Calculated properties

Compound & Symmetry & Theory & Result \\
\hline
KCoScF$_{6}$ (potassium cobalt scandium fluoride) & #149 & r2SCAN+U shifted to the HSE06 gap & direct-transition absorption onset at α = 1 × 10⁴ cm⁻¹ 6.28 eV; computed absorption onset energy minus bandgap 1.06 eV; direct-transition absorption onset at α = 10 × 10⁴ cm⁻¹ 7.99 eV; direct absorption coefficient at 589 nm 0.00 per μm; theoretical maximum power conversion efficiency of a 0.5 μm thick solar cell from direct absorption 0.0 % \\
C10H6CoN6NaO8 & P-1 & r2SCAN + spin-orbit coupling & spin splitting ΔE$_{VB}$ 0.00 meV; spin-splitting coefficient α$_{VB}$ 0.00 eV Å; conduction-band spin splitting 0.00 meV; spin-splitting parameter α of the conduction band 0.00 eV Å \\
TaPd12Au3 & P4/mmm & r2SCAN meta-GGA & total DOS at the Fermi energy calculated with SOC 0.82 per eV per atom \\
intermetallic Sr$_{8}$Pt$_{2}$Au$_{3}$ & #65 & r2SCAN meta-GGA & energy width ΔE of the hyperbolic window 0.00 eV; mean imaginary dielectric constant ε₂ due to interband transitions at wavelengths of 800 to 2500 nm 32 \\
CdAg$_{2}$GeS$_{4}$ & #33 & r2SCAN meta-GGA & E(VB) − E(VB−1) 0.00 eV \\
intermetallic TiAg$_{2}$Zn$_{4}$ & #65 & r2SCAN meta-GGA & free-carrier plasma frequency 5.00 eV; rms band velocity at the Fermi level 6.63 ×10⁵ m/s; ρλ 14.0 ×10⁻¹⁶ Ω m²; ω$_{p}$,min 4.80 eV; largest intraband plasma frequency 5.23 eV; resistivity–mean free path product along the best axis 12.7 ×10⁻¹⁶ Ω m² \\
Ba$_{2}$TiO$_{6}$Te & #146 & r2SCAN shifted to the HSE06 gap & direct-transition absorption onset at α = 1 × 10⁴ cm⁻¹ 3.94 eV; computed absorption onset energy minus bandgap 0.36 eV; direct-transition absorption onset at α = 10 × 10⁴ cm⁻¹ 4.15 eV; direct absorption coefficient at 589 nm 0.00 per μm; theoretical maximum power conversion efficiency of a 0.5 μm thick solar cell from direct absorption 0.0 % \\
C$_{14}$H$_{14}$INO & #4 & r2SCAN+rVV10 & energy above the convex hull 206 meV per atom; E$_{coh}$ 4.91 eV atom⁻¹; theoretical density 1.82 g/cm3; energy of formation including the spin-orbit interaction -0.076 eV atom⁻¹ \\
FrK$_{3}$H$_{4}$ (francium potassium hydride) & #139 & r2SCAN+rVV10 & density of states effective mass for electrons 0.87 m_0; 300 K effective density of conduction-band states N$_{C}$ 2e+19 per cm³; energy difference between the first and second conduction bands 0.43 eV; hole effective mass m$_{h}$* 0.99 m_0; density of states effective mass of holes 1.6 m_0; 300 K effective density of valence-band states N$_{V}$ 4.9e+19 per cm³ \\
HfCrZn4 & F-43m & r2SCAN meta-GGA & Hf 5d partial density of states at the Fermi level per eV per Hf atom 1.63; Cr 3d partial density of states at the Fermi level per eV per Cr atom 1.27; Zn 3d partial density of states at the Fermi level per eV per Zn atom 0.015 \\
CaCeN$_{2}$ (calcium cerium nitride) & #166 & r2SCAN meta-GGA & d$_{NN}$(Ce–N) 2.42 Å; d$_{NN}$(Ca–N) 2.60 Å \\
Cs$_{2}$VO$_{8}$P$_{2}$ & #62 & r2SCAN+U & shear modulus G 12.2 GPa; E-modulus 32.5 GPa; Poisson ratio 0.33; theoretical density 3.62 g/cm3; bulk modulus under hydrostatic loading 29.5 GPa; universal elastic anisotropy index 2.5 \\
Sr$_{2}$PtGaN (strontium platinum gallium nitride) & #11 & r2SCAN meta-GGA & average volume per atom 22.7 Å3/atom \\
intermetallic Mg$_{3}$In$_{8}$ & #12 & r2SCAN meta-GGA & CIELAB lightness L* 96; CIELAB a* 0.00; b* value 0.00; CIELAB chroma 0.00 \\
MgCuP & F-43m & r2SCAN meta-GGA & Cu 3d electron count per atom (filled states) 9.8; occupied Cu 3d band center relative to the valence band maximum -2.92 eV; P 3p electron count per atom (filled states) 4.8; occupied P 3p band center relative to the valence band maximum -3.84 eV \\
La2Fe5B4 & Fmmm & r2SCAN meta-GGA & resistivity–mean free path product along the worst axis 42.0 ×10⁻¹⁶ Ω m²; degree of transport spin polarisation 6 % \\
intermetallic NbRuPt$_{2}$ & #123 & r2SCAN meta-GGA & absorption cross section per unit volume of a small sphere in water from 400 to 700 nm 7.3 μm²/μm³; absorption cross section per unit volume of a small sphere in water from 700 to 1350 nm 2.6 μm²/μm³ \\
NpZrN2Te & P21/m & HSE06 hybrid DFT & computed bandgap 1.52 eV \\
CoAm$_{2}$S$_{2}$O$_{14}$Te$_{2}$ & #2 & r2SCAN+U shifted to the HSE06 gap & refractive index in the long-wavelength limit 1.79; high-frequency dielectric constant 3.21; index of refraction at 589 nm 1.82; long-wavelength birefringence 0.077; birefringence at a wavelength of 589 nm 0.086; V-number 38 \\
ErOsB$_{2}$ (erbium osmium boride) & #62 & r2SCAN meta-GGA & interband contribution to ε$_{2}$ at 3 eV 13; interband contribution to ε$_{2}$ at 5 eV 9.8 \\
FeNi$_{2}$SbO$_{6}$ & #146 & r2SCAN meta-GGA & average spin moment per Fe atom including induced moments 4.85 μB \\
CsTlZnBr$_{4}$ (cesium thallium zinc bromide) & #11 & r2SCAN shifted to the HSE06 gap + spin-orbit coupling & refractive index in the long-wavelength limit 1.92; high-frequency dielectric constant 3.68; index of refraction at 589 nm 1.98; long-wavelength birefringence 0.052; birefringence at a wavelength of 589 nm 0.059; V-number 22 \\
C6H10Cl2CuN14 & P21/c & r2SCAN+rVV10 & energy above the convex hull 397 meV per atom; E$_{coh}$ 4.26 eV atom⁻¹; theoretical density 1.94 g/cm3 \\
intermetallic VPd$_{2}$ & #71 & r2SCAN meta-GGA & C11 302 GPa; C12 132 GPa; C13 76.9 GPa; C22 255 GPa; C23 170 GPa; C33 296 GPa \\